Computed values

With r2SCAN meta-GGA, we obtain for the (001) surface of Cs3W2Co4As6 (I4/mmm) an E_vac − EF of 1.50 eV.
Calculations on the (103) surface plane of AcPd2Si2 (I4/mmm, No. 139) with r2SCAN meta-GGA yield an E_vac − EF of 3.47 eV.
Calculations on the (10-12) surface of HfPt3 (P63/mmc) with r2SCAN meta-GGA yield an E_vac − EF of 4.66 eV.
Calculations on the (0001) surface plane of CsLi4Pt8 (P-6m2, No. 187) with DFT (PBE) yield an E_vac − EF of 1.77 eV.
Calculations on the (001) surface plane of Ti2Bi (I4/mmm, No. 139) with r2SCAN+rVV10 yield an E_vac − EF of 3.53 eV.
Calculations on the (211) surface plane of B2 ScZn (Pm-3m, No. 221) with DFT (PBE) yield an E_vac − EF of 3.49 eV.
With r2SCAN meta-GGA, we obtain for the (010) surface plane of CrB-type ZrNi (no spin) an E_vac − EF of 3.64 eV.
Calculations on the (110) surface plane of Li2PtSn (F-43m, No. 216) with r2SCAN meta-GGA yield an E_vac − EF of 4.00 eV.
Calculations on the (111) surface plane of LiLu2Os (Fm-3m, No. 225) with r2SCAN meta-GGA yield an E_vac − EF of 2.79 eV.
With r2SCAN+rVV10, we obtain for the (0001) surface plane of Ca2Th3 (P-3m1, No. 164) an E_vac − EF of 3.23 eV.
Calculations on the (11-22) surface plane of Zr5Ir3Si (P6_3/mcm, No. 193) with r2SCAN meta-GGA yield an E_vac − EF of 3.89 eV.
Calculations on the (100) surface plane of ScAu2Ga (Fm-3m, No. 225) with r2SCAN+rVV10 yield an E_vac − EF of 4.47 eV.
Calculations on the (100) surface plane of AcAuTl (F-43m, No. 216) with r2SCAN meta-GGA yield an E_vac − EF of 3.59 eV.
With DFT (PBE), we obtain for the (001) surface plane of CsZrRh5As2 (P4/mmm, No. 123) an E_vac − EF of 1.23 eV.
With r2SCAN+rVV10, we obtain for the (001) surface plane of Ba2Sb (I4/mmm, No. 139) an E_vac − EF of 1.64 eV.
With r2SCAN+rVV10, we obtain for the (100) surface plane of LaNi2Si2 (I4/mmm, No. 139) (no spin) an E_vac − EF of 4.02 eV.